First-principles data

Formula, Space group, Case, Functional, Remark, Result
Zn₂SrF₆, C2/m, "neutral Zn-site vacancy, 36-atom cell", BEEF-vdW, doubtful, total spin moment ms of the cell 1.999 μB
NiBa₃O₄, R3̄c, "H substitutional on O (next to 1 Ni), 1 in 16", PBEsol+U, -, total spin moment ms of the cell 7 μB; maximum local spin moment 1.472 μB
As₂SSe₂, C2/m, "Cl substitutional on Se (3-fold site), 1 in 12", r²SCAN+D3(BJ)-ATM, -, total spin moment ms of the cell 1 μB; maximum local spin moment 0.173 μB
InGa3Al2N6, C2, "Si substituting for N (site 1 of 3), 1 in 18", DFT-r2SCAN, -, total spin moment ms of the cell 1 μB; maximum local spin moment 0.210 μB
RbKNaSb, F-43m, "neutral K vacancy, 32-atom cell", DFT-PBEsol, "doubtful: the moment doesn't fit the electron count, so bands are partly filled on this k-mesh", total spin moment ms of the cell 0.763 μB; maximum local spin moment 0.037 μB
Bi₂TeO₅, Aem2, "vanadium substitutional on Te, 1 in 4", r²SCAN+D3(BJ), -, total spin moment ms of the cell 1 μB; maximum local spin moment 0.705 μB
FeK₂GeTe₄, I4̄2m, "Ag substitutional on Fe, 1 in 4", DFT (LDA), -, total spin moment ms of the cell 13 μB; maximum local spin moment 3.374 μB
Mg₃V₂O₈ (magnesium orthovanadate), Cmce, "Hf substitutional on vanadium, 1 in 4", DFT-PBEsol, -, total spin moment ms of the cell 1 μB; maximum local spin moment 0.269 μB
HgCr₂O₄ (mercury chromite), I4₁/amd, "neutral Hg-site vacancy, 28-atom cell", BEEF-vdW, -, total spin moment ms of the cell 0.002 μB; maximum local spin moment 2.749 μB
Cm₃CdO₄, R3̄m, "neutral Cd-site vacancy, 32-atom cell", PBEsol+SOC, -, total spin moment ms of the cell 0.221 μB; maximum local spin moment 6.378 μB; highest atom-resolved orbital moment mL in absolute value 0.137 μB
Sr3Cd2P4, C2/m, "Si substituting for P (8-fold site), 1 in 16", DFT-PBEsol, doubtful, total spin moment ms of the cell 0.195 μB; maximum local spin moment 0.016 μB
NiC2O4, P21/c, "neutral Ni vacancy, 28-atom cell", SCAN+rVV10, not the ground state, total spin moment ms of the cell 4 μB; maximum local spin moment 1.463 μB
cubic chromium(III) nitride, -, "Pd substitutional on Cr, 1 in 16", HISS, not the ground state; doubtful, total spin moment ms of the cell 46 μB
WMnAl₂O₈, Cmmm, "Cd substitutional on Al, 1 in 4", PBEsol+SOC, -, total spin moment ms of the cell 4.997 μB; maximum local spin moment 2.615 μB; highest atom-resolved orbital moment mL in absolute value 0.019 μB
akimotoite (magnesium metasilicate), R3̄, "Re substitutional on Si, 1 in 8", DFT-r2SCAN, -, total spin moment ms of the cell 3 μB
IrCa₄O₆, R3̄c, "Ag substitutional on Ir, 1 in 4", DFT-PBEsol, doubtful: the cell isn't fully relaxed, total spin moment ms of the cell 2 μB; maximum local spin moment 0.612 μB
Mn4C, Pm-3m, "neutral Mn vacancy (14-fold site), 40-atom cell", DFT-r2SCAN, doubtful: a reported test of magnetic order or of stability may not show what is said of it, total spin moment ms of the cell 97.95 μB; maximum local spin moment 4.136 μB
Al₂GaInN₄, P4̄2c, "neutral Al-site vacancy (site 1 of 2), 32-atom cell", PBEsol+SOC, -, total spin moment ms of the cell 2.999 μB; maximum local spin moment 0.450 μB; highest atom-resolved orbital moment mL in absolute value 0.000 μB
Na₂SiTeO₆, R3, "F substitutional on O (4-fold site), 1 in 24", DFT-r2SCAN, -, total spin moment ms of the cell 1 μB; maximum local spin moment 0.185 μB
AlGa₂InAs₄, Pmm2, "neutral As-site vacancy (next to 2 Al and 2 In), 32-atom cell", DFT-r2SCAN, -, total spin moment ms of the cell 0.926 μB; maximum local spin moment 0.109 μB
α-dilithium oxide, -, "P substitutional on O, 1 in 16", DFT-PBEsol, -, total spin moment ms of the cell 1 μB; maximum local spin moment 0.377 μB
Cu₂LaMg₆, P4/mmm, "Mn substitutional on Cu, 12.5% Mn", DFT-PBEsol, -, total spin moment ms of the cell 2.893 μB; maximum local spin moment 3.330 μB
TiAg₂BaF₈, P2/m, "vanadium substitutional on Ti, 1 in 4", r²SCAN+D3(BJ)-ATM, -, total spin moment ms of the cell 1 μB; maximum local spin moment 0.851 μB
stannite-type SnCdCu₂Te₄, -, "Fe substitutional on Cd, 1 in 4", DFT-PBEsol, "doubtful: the moment doesn't fit the electron count, so bands are partly filled on this k-mesh", total spin moment ms of the cell 3.852 μB; maximum local spin moment 2.953 μB
2H β-CuCNS, -, "I substitutional on S, 1 in 8", DFT (LDA), -, total spin moment ms of the cell 1 μB; maximum local spin moment 0.533 μB
Zr₂Hf₂S₇Se, P3m1, "neutral Hf interstitial, 48-atom cell", DD-r²SCANH, doubtful, total spin moment ms of the cell 0.500 μB; maximum local spin moment 0.056 μB
B1 common salt, -, "neutral Cl interstitial, 32-atom cell", LAK, -, total spin moment ms of the cell 1 μB; maximum local spin moment 0.388 μB
CoPt3, Pm-3m, "Ti substituting for Pt, 1 in 24", DFT-r2SCAN, doubtful, total spin moment ms of the cell 22.24 μB
FeLa₂MgO₆, R3̄, "neutral O interstitial, 40-atom cell", DFT-HSE06, "doubtful: the run may have ended in a false, metastable or unconverged electronic or spin state", total spin moment ms of the cell 8 μB; maximum local spin moment 1.848 μB
Al₂GaP₃, P3m1, "neutral Al-on-P antisite defect (site 2 of 6), 48-atom cell", DFT-r2SCAN, doubtful, total spin moment ms of the cell 0.222 μB; maximum local spin moment 0.032 μB
NbS2F2, P-1, "neutral Nb vacancy, 30-atom cell", r²SCAN+rVV10, -, total spin moment ms of the cell 1 μB; maximum local spin moment 0.296 μB
SnSi₅C₆, Pmm2, "neutral C-site vacancy (site 1 of 4), 72-atom cell", DFT-HSE06, doubtful, total spin moment ms of the cell 0.000 μB